Simulation summary

We ran r2SCAN+rVV10 on MeOH adsorbed on bare tetragonal SrTiO3(001), TiO2-ended (coverage 0.83 per nm², intact) (remark: the real surface's reconstruction is left out) and found that its minimum O-Ti distance between adsorbate O and surface Ti is 2.16 Å, its largest change in C-O bond length on adsorption is 0.022 Å, its largest change in O-H bond length on adsorption is 0.009 Å and its largest change in C-H bond length on adsorption is -0.005 Å.
We ran LAK on r2SCAN geometries on an O atom (bonded to 4 Zn; 2.68 Å from the defect) at an O vacancy holding one H (charge -1; as H on metal; the missing O was bonded to 1 Ga and 3 Zn; nearest metals Zn at 1.3 Å, Ga at 1.7 Å, Zn at 2.0 Å, Zn at 2.1 Å and Zn at 3.2 Å) in amorphous Ga-Zn oxide (Ga:Zn = 1:2) (remark: such values missed their lab check; a learned potential made the glass; it may ionize in a larger cell; metals trap two of the electrons, and in HSE06 such forms are almost never as stable as charge +1) and found that its electric quadrupole coupling constant C_Q of the O-17 nucleus is 3.16 MHz.
We ran r2SCAN on HSE06 geometries on C on O's site next to Ti on Hf's site in monoclinic HfO2 (P21/c) (charge -1, spin 1/2, on the O site with 4 Hf at a mean 2.20 Å, about C1 symmetry, nucleus: Hf with 6 O at 2.03 to 2.26 Å and 1 C at 2.34 Å, 2.34 Å from the atom with the most spin) (remark: this charge is never the stable one) and found that its local spin population from Voronoi analysis is 0.076 electrons.
We ran HSE on O_i near the a-Al2O3/a-InGa3Zn2O8 interface (0.8 Å into the amorphous InGa3Zn2O8 from interface 1, bonded to 1 O + 1 Zn at charge +1, bonded to 1 Al + 1 Ga + 1 Zn at charge -2) (remark: one site in one model; includes a wider rearrangement of the stack; the defect moves or rebonds away from this site; its depth differs with its charge; this method missed its lab check) and found that its spacing of the (q/q−1) and (q+1/q) charge transition levels, U_eff = ε(q/q−1) − ε(q+1/q), at q = 0 is 1.03 eV.
We ran r²SCAN on Br on As's site in zinc-blende InAs (F-43m) (charge +2) (remark: the host's gap nearly or wholly closes in this functional) and found that its on-site IFC of Br (isotropic) is 2.0 eV/Å².
When the etch step Cl2(g) → Cl (on a further Si) + Cl (on the site's own Si and its neighbour Si), with the surface's Si-Si and Si-Si parted (the first reaction of Cl2 near the Si-Si back bond of (*Si)(*SiH)2SiCl) on Si(110) with a monolayer of H (one on each outermost Si atom) (1.25 nm² cell) is calculated with r2SCAN+rVV10 (remark: so low a frequency is only rough), the lower limit of the transition-state imaginary vibrational frequency is 111 cm^-1.
We ran r2SCAN+rVV10 on r2SCAN geometries on (100) cleavage through a layer of substitutional Au on Mo sites in Mo (Im-3m, #229) (2.52 Au per nm² or 1 per 4 primitive cells of the plane, neutral cell, cut between atomic planes 1.58 Å apart) (remark: not checked against measurements; r2SCAN probably overstates the clean faces' magnetism) and found that its change in rigid work of separation per Au atom relative to the pure crystal is -2.88 eV, its rigid-block cohesive strength estimated at the separation of maximum traction in r2SCAN is 38.5 GPa and its relative change in maximum cleavage stress with respect to the pristine crystal, estimated at the separation where the r²SCAN traction peaks is -13.7 %.
We ran r2SCAN on HSE06 geometries on an O–O defect pair (O_i–O_i) in hexagonal La2O3 (P-3m1, #164) (charge -1, spin 1/2, about C1 symmetry, nucleus: La with 8 O at 2.34 to 2.87 Å, 2.71 Å from the atom with the most spin) (remark: this charge is never the stable one; the isotropic part lacks core polarization) and found that its isotropic part of the ¹³⁹La hyperfine tensor is -18.1 MHz and its ¹³⁹La dipolar hyperfine term A_dip (A∥ = A_iso + 2A_dip) is 2.07 MHz.
We ran a mean-field microkinetic model on rev-vdW-DF2 (worse than guessing on published processes) on MoSi2 deposited by thermal ALD (Mo(CO)6 pulse, then SiH2I2 pulse) on Mo/Si-terminated tetragonal MoSi2(110) (doses: 10 Pa for 2 s then 100 Pa for 10 s, with 5 s purges) (remark: this model missed its lab check; growth from the precursor alone may be false; the model has no sink for the precursor's carbon, so any that stays limits growth; some by-products' volatility is assumed; no growth of MoSi2, with solid SiC favoured; that may be false, as this functional puts deposition too far uphill) and found that its net Mo loading per cycle at T = 100 °C is 0.00 atoms/nm² and its net Si loading per cycle at T = 100 °C is 0.00 atoms/nm².
We ran r2SCAN+rVV10 on the reaction O-TaCl4* + AlEt3 → O-TaEtCl3* + AlEt2Cl (ligand swap with a co-reactant; following O-H* + TaCl5 → O-TaCl4* + HCl; the grafted Ta is bonded to one O and one OH of the surface) on α-cristobalite SiO2(101) with 4.9 single silanols per nm² (1.63 nm² cell) (remark: not checked against measurements) and found that its adsorption energy before reaction, E(adsorbed) − E(separated) is -1.34 eV, its ΔE_rxn from the separated reactants to the separated products is -0.30 eV, its reaction energy for the lowest-energy site found, between separated reactants and separated products is -0.52 eV, its energy of the adsorbed products relative to the separated reactants, before desorption is -1.76 eV and its desorption energy E_des (gaseous product) is 1.46 eV.
We ran binary-encounter-Bethe (BEB) theory on G0W0 levels//ωB97X-D3(BJ) on gaseous SiCl2(SMe) (name: dichloro(methanethiolato)silicon) (remark: this method missed its lab check) and found that its peak value of the total electron ionisation cross-section Q_ion is 17.0 Å².
We ran r²SCAN on an O atom (bonded to 4 Zn; 2.95 Å from the defect) at an O vacancy (charge 0; the missing O was bonded to 2 Ga and 2 Zn; nearest metals Ga at 1.2 Å, Ga at 1.6 Å, Zn at 2.4 Å, Zn at 2.4 Å and Zn at 3.4 Å) in amorphous Ga-Zn oxide (Ga:Zn = 1:1) (remark: not checked against measurements; a learned potential made the glass; with the core hole its sign may differ) and found that its initial-state oxygen 1s core-electron binding energy minus its mean value in the film without defects is -0.21 eV and its ΔEB(O 1s, initial state) with respect to the same site in the defect-free cell is 0.18 eV.
We ran HSE06 ΔSCF on r2SCAN geometries on an O atom (neighbours Ga at 1.84 Å (which has 4 O), Ga at 1.86 Å (4 O), In at 2.15 Å (5 O)) in amorphous In-Ga oxide (In:Ga = 1:5) (defect-free, quenched sample 6) (remark: not checked against measurements; a learned potential made the glass) and found that its O 1s core-level shift (CLS) from the mean O binding energy in the pristine film is 0.27 eV.
We ran HSE06 on r2SCAN geometries on a Zn atom (bonded to 4 O; 3.37 Å from the defect) at interstitial H (charge -1; as a hydroxyl; nearest metals Zn at 2.4 Å, Zn at 2.4 Å, Zn at 2.4 Å, Zn at 2.6 Å and Zn at 2.7 Å) in amorphous In-Zn mixed oxide with a molar In-to-Zn ratio of 1:5 (remark: such values missed their lab check; a learned potential made the glass; metals trap two of the electrons, and in HSE06 such forms are almost never as stable as charge +1; includes a lasting rearrangement of the glass) and found that its electric quadrupole interaction constant C_Q(⁶⁷Zn) is 22.2 MHz.
When the recoil ejection of Zn(OH2) from the surface of a-InGaZnO4 with OH (reconstructed) + 5.2 HF nm⁻² (kick along the outward normal to the group Zn(OH2) as a whole, which has 2 Zn-O and 2 Zn-F bonds to the surface and whose Zn lies 2.09 Å below the highest atom, 1.16 nm² cell at 0 K, one trajectory after a recoil of 14.45 eV, the departing fragment being the kicked atoms with any ligands that hung on them, less any that have broken away) is calculated with r2SCAN molecular dynamics (remark: may be off, as the trajectory didn't conserve energy well; a learned potential made the glass), the normal kinetic energy of the departing fragment at 94.3 fs is 0.77 eV, the normal kinetic energy of the departing fragment at 126.86 fs is 0.78 eV, the normal kinetic energy of the departing fragment at 177.81 fs is 0.23 eV and the normal kinetic energy of the departing fragment at 235.62 fs is 0.73 eV.
When the pre-addition complex of WOF4 with HCOOH en route to W(HCOO)(OH)F4 in the gas phase (singlet) is calculated with r2SCAN-D4//ωB97X-D3(BJ) (remark: not checked against measurements), the relative enthalpy ΔH at 298 K (isolated reactants taken as zero) is -58.7 kJ mol⁻¹.
When an unsupported (011) nanosheet comprising 12 cationic layers of orthorhombic Pca21-Hf0.5Zr0.5O2 (polar axis c, Hf and Zr in alternate planes, bare) is calculated with r2SCAN on r2SCAN+rVV10 geometries (remark: not checked against measurements; it may have no barrier to the lower form; only metastable), the difference in vacuum energy level, positively poled face minus negatively poled face is -2.99 eV.
We ran r2SCAN on HSE06 geometries on a Fe–Mg defect pair (FeGa–MgGa) in beta-Ga2O3 (charge +1, spin 3/2, on the Ga site with 6 O at a mean 2.00 Å and the Ga site with 6 O at a mean 2.00 Å, about C1 symmetry, nucleus: O with 1 Fe at 1.91 Å and 3 Ga at 1.92 to 2.20 Å, 1.91 Å from the atom with the most spin) (remark: the ground state is unsure) and found that its ¹⁷O CQ is -5.00 MHz and its local spin population from Voronoi analysis is -0.031 electrons.
We ran RPBE//rev-vdW-DF2 on SiHCl3* dissociation into SiCl3* and H* on Si-terminated NbSi2(10-12) with 16.3 preadsorbed F atoms per nm² (1.53 nm² cell) (remark: the layer has a lower arrangement that the search missed; the barrier may be too high, as the path starts above the reactants' lowest state; the surface itself rearranges; the layer rearranges into a higher form than its reference, and a lower one may exist; may include a further rebuilding of the surface) and found that its ETS relative to the gas-phase reactant is 4.90 eV.
When a vanadium-for-W substitution in W2C (P-31m, #162) (rich limits set by the pure elements or spontaneous vacancies, ignoring other compounds) is calculated with optB86b-vdW on r2SCAN geometries (remark: not checked against measurements), the defect formation energy of dissolved V, W-rich chemical potentials, bulk V reference is -1.04 eV and the defect formation energy of dissolved V, C-rich chemical potentials, bulk V reference is -1.12 eV.
We ran r2SCAN+rVV10//rev-vdW-DF2 on the reaction Ni(EtCp)2* → Ni(EtCp)* + (EtCp)* on Ni/Si-terminated NiSi(111) precovered with 3.9 I per nm² (1.54 nm² cell) (remark: the same calculation in rev-vdW-DF2 missed its lab check on clean surfaces' barriers; the barrier may be too high, as the path starts above the reactants' lowest state; any barrier to entering the layer is left out) and found that its ETS relative to the gas-phase reactant is -0.36 eV.
When a Mg-for-Sn substitution (MgSn) in rutile SnO2 (net spin 2 μB at charge 0 and 1 μB at charge -1) is calculated with HISS (remark: such values missed their lab check), the ΔE_rel at q = 0, initial geometry q = -1 is 1.39 eV, the electron–phonon coupling strength (Huang–Rhys factor) in charge state 0, from the geometry of charge state -1 is 42, the effective mode energy in charge state 0, one-dimensional 0/-1 configuration coordinate is 29 meV, the ΔE_rel at q = -1, initial geometry q = 0 is 1.47 eV, the electron–phonon coupling strength (Huang–Rhys factor) in charge state -1, from the geometry of charge state 0 is 40 and the effective mode energy in charge state -1, one-dimensional 0/-1 configuration coordinate is 33 meV.
When antisite C on the Si sublattice neighboring a vanadium-for-Si substitution in 4H-SiC (in its lowest form at each charge) is calculated with HSE (remark: not checked against measurements), the P_min (q = 0), lowest principal value of the elastic dipole tensor Pij (P > 0 for expansion) is -13.3 eV, the intermediate eigenvalue of the elastic dipole tensor in charge state 0 (positive for lattice expansion) is -10.3 eV and the P1 in the 0 charge state (elastic dipole principal values ordered P1 ≥ P2 ≥ P3, positive for dilatation of the crystal) is -5.5 eV.
We ran DD-PBE0 on HSE06 geometries on a Si–vacancy defect pair (SiAs–VAs) in zinc-blende GaAs (charge +1, spin 1/2, about Cs symmetry, nucleus: Ga with 4 As at 2.45 to 2.48 Å, 4.03 Å from the atom with the most spin) (remark: this charge is never the stable one; the isotropic part lacks core polarization) and found that its Fermi contact term for ⁶⁹Ga is 57.1 MHz and its axial hyperfine coupling constant b of ⁶⁹Ga (with A∥ = a + 2b) is 4.09 MHz.